First-principles data

| Compound | System | Theory | Remark | Shortest bond length O-H [Å] | Longest bond length O-H [Å] | Bond length O-Hf [Å] | Hydrogen-bond length from H to its acceptor (donated to O) [Å] |
|---|---|---|---|---|---|---|---|
| a-HfO2 (6.7 OH/nm²) | surface O atom (bonded to 2 H and Hf; donating an H bond to O; 0.1 Å below the adsorbate-free surface's top heavy atom) beside reacted HCl (split into Cl (on Hf) and H (on O)), adsorbate coverage of 0.84 per nm² | r2SCAN+rVV10 | one small patch, and a learned potential made the glass; other products may be lower | 0.96 | 1.05 | 2.17 | 1.41 |